DFT results

[DFT-r2SCAN] Hf24MnGe15 in Imm2: highest magnetic moment on any atom = 3.29 Bohr magnetons, magnetization = 0.04 T, magnitude of the spin polarization at the Fermi level = 3 %, energetic preference for ferromagnetism over the lowest-lying alternative ordering = 5 meV per magnetic atom